Computed values

At the r2SCAN+U level, Sr₂FeAlO₆ (space group P4/mmm) shows a mean atomic volume of 11 Å³ per atom.